Computed values

According to PBEsol, W substituting for Mo (next to 1 Mo and 7 Ta) in Ta4Mo3 (space group R3m) (1 in 12) has a DOS within ~0.4 eV of EF of 0.809 states/eV per atom.
According to r2SCAN+SOC, Cd on the Mg site in intermetallic MgY4Ga3 (space group P4/mmm) (1 in 4) has a DOS within ~0.4 eV of EF of 0.506 states/eV per atom.
According to MS1, the neutral P vacancy (site 3 of 6) in AlB7P6As2 (space group P3m1) (48-atom cell) has a DOS within ~0.4 eV of EF of 0.185 states/eV per atom.
According to AM05, ZrTiFe2H2 (space group C2/m) has a DOS within ~0.4 eV of EF of 0.679 states/eV per atom.
According to r2SCAN, hexagonal YSi2 has a DOS within ~0.4 eV of EF of 0.500 states/eV per atom.
At the HSE06+D3(BJ) level, Br substituting for Te (site 3 of 3) in Hf3ZrS5Te3 (space group P3m1) (1 in 12) shows a DOS within ~0.4 eV of EF of 0.209 states/eV per atom.
According to r2SCAN, a neutral In-on-Ti antisite in TiRuRhIn (space group F-43m) (32-atom cell) has a DOS within ~0.4 eV of EF of 0.195 states/eV per atom.
At the HSE06 level, Al on the Ge site in skutterudite SrPt4Ge12 (1 in 24) (remark: doubtful: this method may have relaxed the cell to another structure than the given one) shows a DOS within ~0.4 eV of EF of 0.401 states/eV per atom.
At the r2SCAN+SOC level, intermetallic WIrRh2 (space group Amm2) shows a DOS within ~0.4 eV of EF of 0.652 states/eV per atom.
At the LDA level, intermetallic Nb6RuAu (space group Pm-3) shows a DOS within ~0.4 eV of EF of 0.848 states/eV per atom.
According to r2SCAN, neutral antisite Ni on the Fe sublattice (next to 3 Co, 4 Fe, 3 Ni and 2 Pd) in intermetallic Fe6Co2PdNi3 (space group P2/m) (24-atom cell) has a DOS within ~0.4 eV of EF of 0.715 states/eV per atom, a spin polarization P close to the Fermi level of -62.26 %, a net spin magnetisation per cell of 43.04 μB and a largest on-site spin moment of 2.952 μB.
According to vdW-DF3-opt2, Sn on the Si site in B20 NiSi (6.25% Sn) has a DOS within ~0.4 eV of EF of 0.370 states/eV per atom.
At the mBEEF level, ZrPtSe2Te2 (space group P3m1) shows a DOS within ~0.4 eV of EF of 0.185 states/eV per atom.
According to HSE06, intermetallic CaLa2In9 (space group P4/mmm) has a DOS within ~0.4 eV of EF of 0.431 states/eV per atom.
At the MS-PBEl level, neutral antisite Cu on the Al sublattice in intermetallic Pt3CuAl2 (space group P4/mmm) (24-atom cell) shows a DOS within ~0.4 eV of EF of 0.278 states/eV per atom.
According to r2SCAN+SOC, a neutral Si interstitial in Sc2Pt3CuSi4 (scandium platinum copper silicide) (space group P-4m2) (40-atom cell) has a DOS within ~0.4 eV of EF of 0.340 states/eV per atom.